HSE gives Si10C9 in C222 (carriers: holes) (remark: or more) a HSE06 hole effective mass along the heaviest direction of 50 m₀.
HSE predicts that F26H16K14Mg13Zn in P-42m (carriers: holes) (remark: or more) has a HSE06 hole effective mass along the heaviest direction of 50 m₀.
HSE gives Hg3O6V2 in C2/m (carriers: holes) (remark: or more) a HSE06 hole effective mass along the heaviest direction of 50 m₀.
HSE gives AlPSi in P3m1 (remark: or more) a HSE06 hole effective mass along the heaviest direction of 50 m₀.
HSE predicts that AgBrF3HSr3 in Imm2 (remark: or more) has a HSE06 hole effective mass along the heaviest direction of 50 m₀ and a min[E_VB1(k) − E_VB2(k)] for the top two valence bands near the VBM (HSE06) of 3.00 eV.
HSE predicts that Be3F4H2 in C2 (remark: or more) has a HSE06 hole effective mass along the heaviest direction of 50 m₀.
HSE predicts that K6NaMg7H8F13 in Pmm2 (carriers: holes) (remark: or more) has a HSE06 hole effective mass along the heaviest direction of 50 m₀.
HSE gives BiGeC2NH8S4 in P21 (remark: or more) a HSE06 hole effective mass along the heaviest direction of 50 m₀.
HSE predicts that MgHfO2 in R3m (remark: or more) has a HSE06 hole effective mass along the heaviest direction of 50 m₀ and a min[E_VB1(k) − E_VB2(k)] for the top two valence bands near the VBM (HSE06) of 3.00 eV.
HSE predicts that AsMoNbO10Zr in P42 (carriers: holes) (remark: or more) has a HSE06 hole effective mass along the heaviest direction of 50 m₀.